Computed values

C (Fd-3m), substitutional rhenium, charge +1, spin 1, about Td symmetry, nucleus: C with 4 C at 1.52 to 1.54 Å, 5.06 Å from the atom with the most spin, mean of 12 alike by r2SCAN on HSE06 geometries (remark: in a test radical the isotropic part was over 25% off the all-electron value) → isotropic ¹³C hyperfine coupling constant 0.99 MHz, ¹³C anisotropic hyperfine parameter b (A∥ = a + 2b) 0.19 MHz
3C-SiC, pair made of phosphorus replacing silicon and hydrogen in an interstitial position, 3C polytype, charge +1, spin 1/2, about C3v symmetry, nucleus: C with 1 H at 1.09 Å and 3 Si at 1.86 Å, 2.82 Å from the atom with the most spin by PBEsol on HSE06 geometries (remark: this charge is never the stable one) → isotropic ¹³C hyperfine coupling constant 37.7 MHz, ¹³C anisotropic hyperfine parameter b (A∥ = a + 2b) 4.25 MHz, net spin within the atom's Voronoi cell 0.034 electrons